## monoclinic Bi1 O5 P1 (C2/c)
BLYP results
remark: doubtful: it includes the strain energy of another functional's geometry
heat of formation: -1.39 eV atom⁻¹

## rhombohedral Ge3 O6 Sn1 (R3)
HLE16 results
average electronic part of the relative permittivity: 3.690
directionally averaged long-wavelength refractive index: 1.921
double refraction (n_e − n_o): -0.149

## orthorhombic Al4 As4 B1 Sb1 (Imm2)
DFT-PBEsol results
VRH shear modulus G: 39.68 GPa
VRH Young's modulus: 101.0 GPa
Poisson's ratio (Hill): 0.273
empirically predicted hardness H_V: 5.991 GPa
aggregate compressional wave velocity V_P: 5.599 km/s

## NbVPt8 (Cmmm), on the lattice of NbVAu8
DFT-r2SCAN results
mean nearest-neighbour distance: 2.826 Å
mean Pt-site bond distance (CN = 12): 2.919 Å

## trigonal Ge2 S2 Se4 Sn1 (P3m1)
HSE06+D3(BJ) results
calculated minimum direct band gap: 1.069 eV
hole conductivity effective mass (directional harmonic mean): 0.435 m_0

## monoclinic Pb1 Pt1 S2 Se1 (C2/m), on the lattice of PtGeS2Se
rVV10 results
remark: doubtful: a control may not isolate what it is meant to, or may not be quite as described; without LO-TO splitting
top zone-centre optical mode: 357 cm⁻¹

## orthorhombic Hf3 In1 Ir6 Mg2 (Immm)
r²SCAN+rVV10 results
heat of formation: -0.82 eV atom⁻¹

## monoclinic Rh1 V1 (P2/m), -1% biaxial strain in the (001) plane
DFT-HSE06 results
lowest optical phonon frequency at Γ (imaginary shown as negative): 129.0 cm⁻¹

## tetragonal In1 La2 Sn1 (P4/mmm)
SCAN+rVV10 results
DOS near E_F (about ±0.2 eV): 0.773 states/eV per atom
average band velocity magnitude at E_F: 3.278 10⁵ m/s

## hexagonal B1 Mg3 N3 (P63/m)
DFT-PBEsol results
hole conductivity effective mass (directional harmonic mean): 1.969 m_0
VRH shear modulus G: 90.58 GPa
VRH Young's modulus: 222.6 GPa
ΔE relative to P4/mmm: -55.12 meV/atom
Poisson's ratio (Hill): 0.229

## monoclinic Ba1 Pb1 S2 (Pm)
PET-MAD-S 1.6 (machine-learned potential) results
heat of formation: -1.59 eV atom⁻¹

## Ca5NbO6 (C2/m), +1.2% uniaxial strain along [100]
DFT-r2SCAN results
DOS near E_F (about ±0.4 eV): 0.510 states/eV per atom
strain energy per atom: 1.117 meV/atom
uniaxial normal stress (compression negative): 2.282 GPa